Calculated properties

TASK on r2SCAN+rVV10 geometries predicts that 2H-MoS₂:Tc (P63/mmc, [Tc] = 7.7×10²⁰ cm⁻³, 4.17% of Mo sites) (bulk layered crystal, periodic neutral dopants, undoped r2SCAN+rVV10 lattice, site symmetry mm2, no SOC) (remark: not checked against measurements; another form is close in energy, and other methods may prefer it) has an energy of the conduction valley at K relative to the valley between Γ and K (undoped host) of -0.071 eV and a change on doping in the energy of the conduction valley at K relative to the valley between Γ and K of -0.082 eV.
TASK on r2SCAN+rVV10 geometries predicts that 2H-MoS₂:O (P63/mmc, [O] = 3.7×10²⁰ cm⁻³, 1% of S sites) (periodically doped bulk layered solid, neutral dopants, cell held at the pristine r2SCAN+rVV10 size and shape, no spin-orbit interaction) (remark: not checked against measurements) has an energy of the conduction valley at K relative to the valley between Γ and K (undoped host) of -0.071 eV and a change on doping in the energy of the conduction valley at K relative to the valley between Γ and K of -0.034 eV.